## intermetallic Ru₄Ir₅ [No. 139]
r2SCAN results
heat of formation: -0.02 eV per atom

## B₄Fr₂GeO₉ [No. 5]
r2SCAN results
heat of formation: -2.42 eV per atom